Calculated properties

## tetragonal Ba5Ge2Bi (I4/mcm, #140), neutral v_Ge center, pure-element reservoirs, 32-atom supercell
r²SCAN+SOC results
remark: doubtful: it includes the strain energy of another functional's geometry
formation energy: 2.20 eV

## wurtzite zinc monosulfide, neutral v_Zn center, S-rich environment, 36 atoms per supercell
optB88-vdW results
remark: doubtful: it includes the strain energy of another functional's geometry
formation energy: 2.01 eV

## tetragonal La2Pt4ZnGa3 (P-4m2, #115), neutral Pt_La center, pure-element reservoirs, 30-atom supercell
PET-OMat-S (machine-learned potential) results
formation energy: 3.10 eV

## monoclinic Sc4AuSe3 (P2/c, #13), neutral v_Au center, pure-element reservoirs, 32-atom supercell
PBEsol results
formation energy: 1.74 eV

## hexagonal SrAl2P2 (P6_3/mmc, #194), neutral v_P center, pure-element reservoirs, 40-atom supercell
AM05 results
remark: doubtful: it includes the strain energy of another functional's geometry
formation energy: 3.40 eV

## monoclinic Al7As4Sb3 (Cm, #8), neutral Sb_As center (site 1 of 4), pure-element reservoirs, 28-atom supercell
optB88-vdW results
remark: doubtful: it includes the strain energy of another functional's geometry
formation energy: 0.79 eV

## monoclinic lead(II) zirconate (P2_1/c, #14), neutral O_i center, pure-element reservoirs, 40-atom supercell
HSE06 results
formation energy: 1.28 eV

## BaIrGa2 (P63/mmc), neutral H interstitial, 32-atom cell, from the pure elements
r²SCAN+SOC results
formation energy: -0.54 eV